According to r2SCAN on HSE06 geometries, a pair made of a substitutional gold impurity and a substitutional aluminum impurity in diamond cubic Si (charge -1, spin 1/2, about Cs symmetry, nucleus: Si with 4 Si at 2.32 to 2.36 Å, 4.7 Å from the atom with the most spin, mean of 2 alike) (remark: the isotropic part lacks core polarization) has an A_iso(²⁹Si) of -15.3 MHz and an anisotropic ²⁹Si hyperfine constant b (A∥ = a + 2b) of -2.73 MHz.